First-principles data

formula	space group	functional	computed ΔE_g (smallest vertical gap minus band gap, GLLB-SC) [eV]
ordered Mg0.5Cd0.5Se	Pna2_1, orthorhombic	GLLB-SC	0.00
BaAgAs	P6_3/mmc, hexagonal	GLLB-SC	0.00